Compound, System, Method, Remark, Optical transition level for charge +2 → +1 above EV of 4H-SiC [eV], Franck-Condon relaxation energy in charge state +1 after the vertical transition from +2 [eV], Optical transition level for charge +1 → +2 above EV of 4H-SiC [eV], Franck-Condon relaxation energy in charge state +2 after the vertical transition from +1 [eV], ΔQ between the relaxed geometries of charge states +2 and +1 [amu^½ Å]
Si on C's site near the interface of Al2O3 on 4H-SiC(0001), "0.5 Å into the 4H-SiC from interface 2, the C face, (000-1), of 4H-SiC against Al2O3, at a site bonded to 1 O + 3 Si", HSE06, one site in one model; not converged with the cell's size; this method missed its lab check, 0.61, 0.43, -0.17, 0.35, 1.4
near-interface V_Si for SiO2 on polar-face 4H-SiC (model 4), "1.3 Å into the 4H-SiC from interface 2, the C face, (000-1), of 4H-SiC against SiO2, at a site bonded to 4 C", HSE06, one site in one model; the defect moves or rebonds away from this site; includes a wider rearrangement of the stack; not converged with the cell's size; this method missed its lab check, 1.64, 0.44, 0.74, 0.46, 0.9